Computed values

CuCl3 [C2/m], -1.2% uniaxial strain along [001] by HISS -> calculated band gap 1.91 eV
tetragonal AgCuAsO4 [No. 82], +4.5% [100]/[001] shear strain by LDA+U (remark: doubtful: the gap is so narrow that the bands may be crossed or inverted) -> calculated band gap 0.08 eV
Ag2HgGeSSe3 [Cm], +1% biaxial strain in the (001) plane, other dimensions held by HSE12s -> calculated band gap 0.81 eV
tetragonal Zr4AgGa [No. 97], under uniaxial strain of -2.4% in the [100] direction, other dimensions fixed by HISS -> calculated band gap 0.00 eV
trigonal RbPbIrH6 [No. 156] by DFT (PBEsol) -> calculated band gap 1.87 eV
monoclinic SrZn2F6 [No. 12] by vdW-DF-cx -> calculated band gap 4.77 eV
tetragonal AgLaCu [No. 129] by r2SCAN+SOC -> calculated band gap 0.00 eV
rhombohedral TlGaF6 [No. 148] by hybrid DFT (HSE06) -> calculated band gap 5.00 eV
HfNb2C2 [Immm] by MS1 -> calculated band gap 0.00 eV
monoclinic Zn3Al [No. 12], +2% equibiaxial strain in (010), other strain components zero by hybrid DFT (HSE06) -> calculated band gap 0.00 eV
monoclinic Cu2InGaSe2Te2 [No. 5], +3% isotropic strain within the (001) plane by hybrid DFT (HSE06) -> calculated band gap 0.80 eV
In3Ga3Sb2P4 [Cm] by hybrid DFT (HSE06) -> calculated band gap 0.73 eV
2H-CuAlO2 [No. 194], -3.6% equibiaxial strain in (11-20), other strain components zero by r2SCANh -> calculated band gap 3.41 eV
ZrNb3Al2C2 [P3m1] by HISS -> calculated band gap 0.00 eV
orthorhombic In5P4Sb [No. 44] by BLYP -> calculated band gap 0.00 eV
trigonal Nb2Ru [No. 164], at the lattice parameters of Hf2Ru by r2SCAN-L -> calculated band gap 0.00 eV
trigonal HgP2 [No. 164] by DFT (LDA) (remark: doubtful: it relaxed to a cell whose proportions differ from the given one's by over 8%) -> calculated band gap 0.00 eV
trigonal In2GaAl3P6 [No. 156] by hybrid DFT (HSE06) -> calculated band gap 2.01 eV
NaTbO2 [I41/amd] by HISS -> calculated band gap 5.93 eV
orthorhombic BaCuAs2 [No. 63], at the lattice parameters of BaPdAs2 by hybrid DFT (HSE06) -> calculated band gap 0.00 eV
orthorhombic CrSi2 [No. 70], +3% equibiaxial strain in (001), other strain components zero by DFT (r2SCAN) (remark: doubtful: the gap is so narrow that the bands may be crossed or inverted) -> calculated band gap 0.11 eV; vs expt.: unstrained CrSi2 (C40, P6222): band gap 0.35 eV (single crystal)
tetragonal MoCrN [No. 129] by HSE12s -> calculated band gap 0.00 eV
LiNbO3-type MgTiO3 [R3c] by TASK -> calculated band gap 4.36 eV; vs expt.: MgTiO3 (R-3): band gap 3.7 eV (298 K)
SrAlLaIn [P4mm] by hybrid DFT (HSE06) -> calculated band gap 0.00 eV
tetragonal Fe2CoSi [No. 119] by DFT (PBEsol) -> calculated band gap 0.00 eV
PbZn3Se3Te [P3m1], on the lattice of CdZn3Se3Te by r2SCAN+rVV10 -> calculated band gap 0.94 eV
GaVO4 [I41/amd], on the lattice of ScVO4 by GW (G0W0 from r2SCAN) -> calculated band gap 3.92 eV
rhombohedral Hf2Mn3Ir [No. 166] by hybrid DFT (HSE06) (remark: not the ground state) -> calculated band gap 0.00 eV
rhombohedral Sc2SbAsO6 [No. 160] by hybrid DFT (HSE06) -> calculated band gap 5.12 eV
SnSi7 [Cm] by hybrid DFT (HSE06) -> calculated band gap 0.79 eV
tetragonal LiVPd2 [No. 123] by HISS -> calculated band gap 0.00 eV
monoclinic PtAg5 [No. 10] by hybrid DFT (HSE06) -> calculated band gap 0.00 eV